compound & case & theory & remark & result \\
\hline
outward migration of nitrogen at Ru(10-10) & the most weakly bound atom of an adsorbed layer of 4.3 N atoms/nm² (3 per cell), with the others left on the surface, from its most stable site up to 2.15 Å deep to that on the surface & RPBE on rescaled rev-vdW-DF2 geometries & not checked against measurements & overall barrier (without zero-point energy) 0.00 eV \\
outward migration of oxygen at Ir(111) & the most weakly bound atom of an adsorbed layer of 15.5 O atoms/nm² (9 per cell), with the others left on the surface, from its most stable site 2.15 to 4.3 Å deep to that up to 2.15 Å deep & BEEF-vdW on rescaled rev-vdW-DF2 geometries & not checked against measurements; a lower route may have been missed; the saddle leads to a state with a displaced host atom & overall barrier (without zero-point energy) 2.15 eV \\
amorphous HfO2 with 6.7 OH per nm² & etch step *Hf + *OH + HCl(g) → *Hf-Cl + H2O(g) (HCl turning OH into H2O), 1.19 nm² cell & r²SCAN+rVV10 & not checked against measurements; a barrierless path may exist; a better way to the gas may need less; a higher saddle may lie on the way; a lower path may exist; one patch of a glass that a learned potential made; the saddle covers only a later part of the step & overall barrier (largest rise from any state to a later one, desorption included) 1.22 eV \\
inward diffusion of N at the Rh(100) surface & the most weakly bound atom of an adsorbed layer of 10.4 N atoms/nm² (6 per cell), with the others left on the surface, from its most stable site on the surface to that up to 2.15 Å deep & BEEF-vdW on rescaled rev-vdW-DF2 geometries & not checked against measurements; metastable, as a structure with two adatoms bonded lies lower; a lower route may have been missed & overall barrier (without zero-point energy) 0.68 eV \\
β-Si3N4(0001) with 6.0 × 10¹⁴ Si-H and 6.0 × 10¹⁴ NH cm⁻² & etch step (*N)2(*NH)SiH + HF(g) + H2O(g) → (*N)(*NH)SiHF + *NH + H2O(g) (HF breaking the Si-N back bond (to *N), with H2O as the proton's relay), 1.50 nm² cell & rev-vdW-DF2//r²SCAN+rVV10 & r2SCAN+rVV10 missed its lab check on barriers; a better way to the gas may need less & overall barrier (largest rise from any state to a later one, desorption included) 1.01 eV \\
inward diffusion of B at the Si-terminated (011) surface of RhSi in the MnP structure & axes b < a < c, 1.3 B atoms/nm², from its most stable site on the surface to that up to 2.15 Å deep & r²SCAN+rVV10 on rescaled rev-vdW-DF2 geometries & not checked against measurements & overall barrier (without zero-point energy) 0.73 eV \\
Cl-terminated Si(100)-(2×1) (one Cl per dimer atom) & etch step (*O)2(*SiCl)SiCl → the surface without it + SiCl2(g) (SiCl2 leaving, with its neighbour's Cl; O inserted in two of its back bonds), 1.18 nm² cell & HSE06-D3(BJ)//r²SCAN+rVV10 & r2SCAN+rVV10 missed its lab check on barriers; a spin crossing wasn't calculated; for the first to leave a perfect terrace; other bonds change too; the products lie above the transition state; the saddle covers only part of the step & overall barrier (largest rise from any state to a later one, desorption included) 3.89 eV \\
F diffusion into the Al-terminated Al3Ti(110) surface & 1.4 F atoms/nm², from its most stable site up to 2.15 Å deep to that 2.15 to 5 Å deep & RPBE on rescaled rev-vdW-DF2 geometries & not checked against measurements & overall barrier (without zero-point energy) 0.29 eV \\
near-surface F migration away from the bulk at stepped Mo(321) & the most weakly bound atom of an adsorbed layer of 10.8 F atoms/nm² (6 per cell), with the others left on the surface, from its most stable site 2.15 to 4.3 Å deep to that up to 2.15 Å deep & RPBE on rescaled rev-vdW-DF2 geometries & not checked against measurements & overall barrier (without zero-point energy) 0.24 eV \\
W(110) with 0.9 I/nm² on the terrace & etch step *W + *I → WI(g) (the W is an adatom, and takes I from the terrace), 1.13 nm² cell & rev-vdW-DF2//r²SCAN+rVV10 & not checked against measurements; a higher saddle may lie on the way; the open-shell product is less sure; the saddle may be that of another motion & overall barrier (largest rise from any state to a later one, desorption included) 7.84 eV \\
outward N diffusion at RhAl(110) (Al/Rh termination) & 1.3 N atoms/nm², from its most stable site up to 2.15 Å deep to that on the surface & r²SCAN+rVV10 on rescaled rev-vdW-DF2 geometries & not checked against measurements & overall barrier (without zero-point energy) 0.35 eV \\
hydroxylated (1-102) surface of α-Al2O3, with terminal and bridging OH at 4.1 and 4.1 nm⁻² respectively & etch step *Al + *OH + HI(g) → *Al-I + H2O(g) (HI turning OH into H2O), 1.22 nm² cell & HSE06-D3(BJ)//r²SCAN+rVV10 & not checked against measurements; a better way to the gas may need less; no saddle was found & overall barrier (largest rise from any state to a later one, desorption included) 1.44 eV \\
β-ZrF4(100) plus one ZrF4 formula unit & ligand transfer F* + SiCl4 → Cl* + SiFCl3, which hands Cl to the added Zr atom (originally bonded to 6 F; already with 2 Cl in place of as many F), 1.54 nm² cell & rev-vdW-DF2//r²SCAN+rVV10 & r2SCAN+rVV10 missed its lab check on barriers; the product has a lower form & overall barrier (largest rise from any state to a later one, desorption included) 0.82 eV \\
H diffusion into the Si-terminated PtSi(011) surface & axes b < a < c, the most weakly bound atom of an adsorbed layer of 10.1 H atoms/nm² (8 per cell), with the others left on the surface, from its most stable site on the surface to that up to 2.37 Å deep & RPBE on rescaled rev-vdW-DF2 geometries & not checked against measurements; metastable, as a structure with two adatoms bonded lies lower & overall barrier (without zero-point energy) 1.32 eV \\
clean InP(110) & etch step *In + *PH2 + HBr(g) → *In-Br + PH3(g) (HBr turning PH2 into PH3; once the site has reacted with 2 HBr), 1.47 nm² cell & rev-vdW-DF2//r²SCAN+rVV10 & not checked against measurements; a better way to the gas may need less; a lower path may exist; the reference surface relaxed to a lower form & overall barrier (largest rise from any state to a later one, desorption included) 1.02 eV \\
InF3 (01-12) surface & ligand transfer F* + Al(C2H5)3 → C2H5* + AlF(C2H5)2, which hands C2H5 to a top In atom (originally bonded to 6 F), 1.17 nm² cell & RPBE//r²SCAN+rVV10 & r2SCAN+rVV10 missed its lab check on barriers; a lower path may exist; a more strongly bound state lies off this path; the saddle may be that of another motion & overall barrier (largest rise from any state to a later one, desorption included) 0.40 eV \\
inward N diffusion step at the NiSi(010) surface terminated by Ni and Si & axes b < a < c, 1.7 N atoms/nm², from its most stable site on the surface to that up to 2.15 Å deep & rev-vdW-DF2 & not checked against measurements; a whole plane shifted sideways, so it may depend on the slab's size & overall barrier (without zero-point energy) 2.21 eV; zero-point correction to the barrier -0.02 eV; rate prefactor (300 °C) 7.2e+12 s⁻¹ \\
OH-functionalized amorphous Ta2O5 at 4.7 OH/nm² & etch step *Ta + *OH + HF(g) + NH3(g) → *Ta-F + H2O(g) + NH3(g) (HF turning OH into H2O, with NH3 as the proton's relay), at a site with one Ta that starts bonded to O at 1.88, O at 1.89, O at 1.90, O at 1.91 and O at 2.05 Å, 1.27 nm² cell & RPBE//r²SCAN+rVV10 & not checked against measurements; a better way to the gas may need less; a higher saddle may lie on the way; one patch of a glass that a learned potential made; the saddle covers only a later part of the step; the surface is metastable, as it has a lower form & overall barrier (largest rise from any state to a later one, desorption included) 0.71 eV \\
LiF(100) & ligand transfer F* + Htfac → tfac* + HF (tfac = trifluoroacetylacetonate), which hands tfac to a top Li atom (originally bonded to 5 F), 1.18 nm² cell & RPBE//r²SCAN+rVV10 & r2SCAN+rVV10 missed its lab check on barriers; a higher saddle may lie on the way; a lower path may exist; includes a rearrangement after desorption; the barrier may be largely the molecule's release from another site; the saddle may be that of another motion & overall barrier (largest rise from any state to a later one, desorption included) 1.95 eV \\
MgCl2 (10-14) surface & ligand transfer Cl* + Hacnac → acnac* + HCl (acnac = 4-iminopent-2-en-2-olate), which hands acnac to a top Mg atom (originally bonded to 5 Cl), 1.56 nm² cell & RPBE//r²SCAN+rVV10 & r2SCAN+rVV10 missed its lab check on barriers; the product has a lower form & overall barrier (largest rise from any state to a later one, desorption included) 1.75 eV \\
Re(0001) with 3.8 F/nm² on the terrace & etch step *ReF4 + *F → ReF5(g) (the Re is an adatom, and takes F from the terrace), 1.05 nm² cell & rev-vdW-DF2//r²SCAN+rVV10 & not checked against measurements; the open-shell product is less sure & overall barrier (largest rise from any state to a later one, desorption included) 3.62 eV \\
hydroxylated α-cristobalite SiO2(101) with 4.9 single silanols per nm² & reaction O-Ru(C5H5)(CO)2* + H2O → O-Ru(OH)(CO)2* + CpH (co-reactant's ligand exchange; following O-H* + RuCpEt(CO)2 → O-Ru(C5H5)(CO)2* + C2H6; the grafted Ru is bonded to one O of the surface), 1.63 nm² cell & RPBE//r²SCAN+rVV10 & r2SCAN+rVV10 missed its lab check on barriers; the path ends above the lowest product, and the step's own rise may be far lower & overall barrier (largest rise from any state to a later one, desorption included) 1.81 eV \\
hydroxylated wz-ZnO(0001) with 5.6 bridging OH per nm² & reaction OH* + tBuOH → OtBu* + H2O (surface group's replacement), 1.08 nm² cell & RPBE//r²SCAN+rVV10 & not checked against measurements; no saddle was found; the barrier from the intact adsorbed state is unknown; the polar slab has an unscreened field; the product isn't quite the equation's & overall barrier (largest rise from any state to a later one, desorption included) 0.71 eV \\
diffusion of subsurface F toward the Si-terminated tetragonal WSi2(112) surface & the most weakly bound atom of an adsorbed layer of 4.8 F atoms/nm² (4 per cell), with the others left on the surface, from its most stable site 2.15 to 4.3 Å deep to that up to 2.15 Å deep & BEEF-vdW on rescaled rev-vdW-DF2 geometries & not checked against measurements; metastable, as a structure with a displaced host atom lies lower & overall barrier (without zero-point energy) 1.01 eV \\
inward migration of atomic hydrogen at the (100) surface of copper & the most weakly bound atom of an adsorbed layer of 15.4 H atoms/nm² (9 per cell), with the others left on the surface, from its most stable site on the surface to that up to 2.15 Å deep & RPBE on rescaled rev-vdW-DF2 geometries & not checked against measurements; a lower minimum on the outer side makes the barrier from there higher; the saddle leads to a state with another adatom moved & overall barrier (without zero-point energy) 0.22 eV \\
H diffusion into the Si-terminated TaSi2(10-12) surface & the most weakly bound atom of an adsorbed layer of 9.8 H atoms/nm² (10 per cell), with the others left on the surface, from its most stable site on the surface to that up to 2.15 Å deep & RPBE on rescaled rev-vdW-DF2 geometries & not checked against measurements; metastable, as a structure with another adatom moved lies lower & overall barrier (without zero-point energy) 1.18 eV \\
outward diffusion of F at the Si-terminated ZrSi2(021) surface & axes c < a < b, 1.6 F atoms/nm², from its most stable site 2.58 to 5.16 Å deep to that up to 2.58 Å deep & r²SCAN+rVV10 on rescaled rev-vdW-DF2 geometries & not checked against measurements; the saddle leads to a state with a displaced host atom & overall barrier (without zero-point energy) 0.41 eV \\